Calculated properties

| formula | space group | case | functional | γ_surf [J/m²] |
|---|---|---|---|---|
| PdZr2 | I4/mcm, tetragonal | (312) surface | r2SCAN+rVV10 | 2.04 |
| CuLuO3 | Pnma, orthorhombic | (210) surface | r2SCAN+U | 1.36 |
| Bi3Te | Pmm2, orthorhombic | (010) surface | r2SCAN+rVV10 | 0.40 |
| Ga24In7PbN32 | P-43m, cubic | (110) surface | r²SCAN | 1.59 |
| Ni4Au2Si7 | C2/m | (010) surface, no spin | r²SCAN | 1.47 |
| ZrFeI6 | P-31c, trigonal | (0001) surface | r2SCAN+rVV10 | 0.11 |
| Co4Fe5Ge | R-3m, rhombohedral | (10-17) surface | r²SCAN | 2.48 |
| Ga2Ru2SrC | P4/mmm, tetragonal | (103) surface | r²SCAN | 1.41 |
| spinel magnesium scandium sulfide | - | (210) surface | r²SCAN | 0.82 |
| Al2Mg5 | Ibam, orthorhombic | (110) surface | r²SCAN | 0.73 |
| CdCu2SiTe2S2 | C2, monoclinic | (100) surface | r²SCAN | 0.27 |
| Sc5Zr5Ga6 | Amm2 | (011) surface | r²SCAN | 1.73 |